Compound & Symmetry & Case & Theory & Result \\
\hline
transjordanite (Ni$_2$P) & - & constrained to the Mn$_2$P lattice & PBE & density of states within about 0.2 eV of the Fermi level 0.684 states/eV per atom \\
Ta3Nb3Si4 & Amm2 & +1.6% biaxial strain in the (001) plane, other dimensions held & PBEsol & density of states within about 0.2 eV of the Fermi level 0.649 states/eV per atom \\
platinum palladium nickel silicide (PtPdNi$_2$Si$_4$) & Pm, monoclinic & -1.2% (001) biaxial strain & r2SCAN & density of states within about 0.2 eV of the Fermi level 0.260 states/eV per atom; energy relative to the unstrained cell 3.603 meV/atom; mean in-plane stress, positive in tension -3.553 GPa \\
alpha-Sn & - & -0.75% (001) biaxial strain & PBEsol+SOC & density of states within about 0.2 eV of the Fermi level 0.079 states/eV per atom \\